A surface Ru atom (bonded to H and 9 Ru; level with the adsorbate-free surface's top heavy atom; one of 2 alike) beside reacted SiH(NMe2)3 (split into C6H18N3Si (on Ru) and H (on Ru)) on clean Ru(0001) surface (adsorption density 0.99 nm⁻²) was studied in r2SCAN+rVV10 (remark: other products may be lower), where its length of the Ru–H bond equals 1.98 Å, its shortest Ru–Ru bond length equals 2.55 Å and its longest Ru-Ru bond distance equals 2.76 Å.